Compound, Space group, Method, Remark, Mean electron effective mass [electron masses]
GaBP2, "P3m1, no. 156", LDA, doubtful: the gap is so narrow that the bands may be inverted, 0.32
InBPSb, P3m1, LAK, -, 0.28